Relaxed structures from a DFT study of the gas-phase oxidative addition Rh(EtCp)(CO) + SiH2Cl2 → Rh(SiH2Cl)(EtCp)Cl(CO)

They can include metastable forms and fragments. Learned potentials proposed many of the starting structures.

A free molecule (8 C, 2 Cl, 11 H, 1 O, 1 Rh and 1 Si atoms, singlet), relaxed in ωB97X-D3(BJ):
24
pbc="F F F"
Rh 0.606 1.003 -0.319
C -1.754 -1.065 2.24
H -1.315 -0.132 2.623
H -1.736 -1.806 3.052
H -2.809 -0.88 1.982
C -0.968 -1.578 1.037
H 0.065 -1.816 1.339
H -1.41 -2.52 0.669
C -0.911 -0.615 -0.121
C -1.656 0.624 -0.253
H -2.313 1.049 0.504
C -1.325 1.207 -1.486
H -1.692 2.159 -1.869
C -0.361 0.348 -2.147
H 0.072 0.505 -3.134
C -0.182 -0.81 -1.33
H 0.451 -1.666 -1.565
C 1.576 2.56 -0.701
O 2.166 3.506 -0.929
Cl 1.252 1.042 1.93
Si 2.658 -0.034 -0.199
H 2.556 -1.332 0.503
H 3.769 0.791 0.313
Cl 3.262 -0.539 -2.141

The reactants' complex (8 C, 2 Cl, 11 H, 1 O, 1 Rh and 1 Si atoms, singlet), relaxed in ωB97X-D3(BJ):
24
pbc="F F F"
Rh 0.64 0.767 -0.588
C -2.296 -0.57 1.375
H -2.436 -0.187 0.353
H -2.121 -1.655 1.305
H -3.235 -0.421 1.931
C -1.136 0.138 2.071
H -1.021 -0.262 3.095
H -1.363 1.21 2.187
C 0.191 0.002 1.37
C 0.662 -1.142 0.635
H 0.082 -2.023 0.368
C 1.984 -0.852 0.232
H 2.608 -1.483 -0.401
C 2.413 0.382 0.862
H 3.398 0.836 0.762
C 1.327 0.896 1.576
H 1.302 1.82 2.154
C -0.841 1.799 -0.938
O -1.779 2.429 -1.161
Cl 1.568 1.086 -2.811
Si 0.192 -0.318 -3.478
H 0.436 -0.371 -4.935
H -1.18 0.106 -3.18
Cl 0.603 -2.186 -2.786
